When Sc migration by the vacancy mechanism in MoP (space group P-6m2) (on Mo's site, paired with a vacancy of Mo) is calculated with r2SCAN (remark: this method missed its lab check; a structure wasn't relaxed in its final electronic state), the activation energy of diffusion at a fixed vacancy concentration is 3.87 eV.
When Pt migration by the vacancy mechanism in OsAl (space group Pm-3m) (on Al's site, paired with a vacancy of Al) is calculated with r2SCAN (remark: this method missed its lab check; a lower, disordered structure isn't counted; an upper bound), the activation energy of diffusion at a fixed vacancy concentration is 3.68 eV.
When vacancy-mediated Os diffusion in Ti2CN (space group I4_1/amd, tetragonal) (ordered compound, not a random alloy, X_Ti–V_Ti pair (X = migrating atom)) is calculated with RPBE on r²SCAN geometries (remark: the same calculation in r2SCAN missed its lab check), the activation energy of diffusion at a fixed vacancy concentration is 3.51 eV.
When vacancy-mediated K diffusion in RuAl (ruthenium aluminide) (space group Pm-3m, cubic) (replacing ruthenium, with a ruthenium-site vacancy as its partner) is calculated with optB86b-vdW on r²SCAN geometries (remark: the same calculation in r2SCAN missed its lab check; may not be converged with the cell's size; an upper bound), the activation energy of diffusion at a fixed vacancy concentration is 1.75 eV.
We ran optB86b-vdW on r²SCAN geometries on vacancy-mediated Mn diffusion in Mo2C (dimolybdenum carbide) (space group Pbcn, orthorhombic) (substituting for Mo, with an Mo vacancy partner, cell setting a < c < b) (remark: the same calculation in r2SCAN missed its lab check; a lower path may be missing) and found that its activation energy of diffusion at a fixed vacancy concentration is 2.47 eV.
When vacancy-mediated Li diffusion in Ni3Si (trinickel silicide) (space group Pm-3m, cubic) (replacing nickel, with a nickel-site vacancy as its partner) is calculated with optB86b-vdW on r²SCAN geometries (remark: the same calculation in r2SCAN missed its lab check; an upper bound), the activation energy of diffusion at a fixed vacancy concentration is 0.87 eV.
When vacancy-mediated Zn diffusion in WC (tungsten carbide) (space group P-6m2, hexagonal) (replacing carbon, with a carbon-site vacancy as its partner) is calculated with optB86b-vdW on r²SCAN geometries (remark: the same calculation in r2SCAN missed its lab check), the activation energy of diffusion at a fixed vacancy concentration is 2.40 eV.
We ran optB86b-vdW on r²SCAN geometries on vacancy-mediated Cr diffusion in HfN (hafnium nitride) (space group Fm-3m, cubic) (replacing hafnium, with a hafnium-site vacancy as its partner) (remark: the same calculation in r2SCAN missed its lab check) and found that its activation energy of diffusion at a fixed vacancy concentration is 3.18 eV.
When vacancy-mediated Bi diffusion in Nb4N3 (space group I4/mmm, tetragonal) (replacing niobium, with a niobium-site vacancy as its partner) is calculated with RPBE on r²SCAN geometries (remark: the same calculation in r2SCAN missed its lab check), the activation energy of diffusion at a fixed vacancy concentration is 2.94 eV.
We ran RPBE on r²SCAN geometries on vacancy-mediated Fe diffusion in AlTa2C (space group P6_3/mmc, hexagonal) (replacing aluminum, with an aluminum-site vacancy as its partner) (remark: the same calculation in r2SCAN missed its lab check) and found that its activation energy of diffusion at a fixed vacancy concentration is 0.89 eV.
We ran optB86b-vdW on r²SCAN geometries on vacancy-mediated Mn diffusion in ZrC (zirconium carbide) (space group Fm-3m, cubic) (replacing zirconium, with a zirconium-site vacancy as its partner) (remark: the same calculation in r2SCAN missed its lab check; a lower path may be missing) and found that its activation energy of diffusion at a fixed vacancy concentration is 3.37 eV.
When La migration by the vacancy mechanism in Ti2N (space group P42/mnm) (on Ti's site, paired with a vacancy of Ti) is calculated with r2SCAN (remark: this method missed its lab check), the activation energy of diffusion at a fixed vacancy concentration is 1.67 eV.